Computed values

At the r2SCAN level, the (001) facet of MoAlB MAB phase (#63) (7.7 Å thick) shows a work function Φ of 4.40 eV.
At the r2SCAN level, the (100) facet of RuNiSi2 (ruthenium nickel silicide) (#4) (9.1 Å thick) shows a work function Φ of 4.47 eV.
At the PBE level, the (10-10) facet of hexagonal close-packed yttrium (9.3 Å thick) shows a work function Φ of 3.29 eV. Experiment gives Y (hcp, P63/mmc) a work function of 3.1 eV (polycrystal).
At the LDA level, the (11-20) surface of ZrTiN2 (P-6m2) (6.2 Å film) shows a work function Φ of 3.75 eV.
According to PBE, Cd substituting for Bi in a sheet of GeBi2Te4 (at an equibiaxial in-plane strain of +1%, 1 of every 8 replaced) (remark: doubtful: the k-mesh, or the interpolation on it, may be too coarse) has a work function Φ of 4.61 eV.
According to LDA, the (110) facet of CsCl-type CoFe (11.9 Å thick) has a work function Φ of 4.93 eV.
At the PW91 level, a (110)-cut slab of nickel monoaluminide (thickness ≈ 8 Å) shows a work function Φ of 4.74 eV.
According to LDA, the (110) surface of LaNi2SiGe (I4mm) (4.1 Å film) has a work function Φ of 4.05 eV.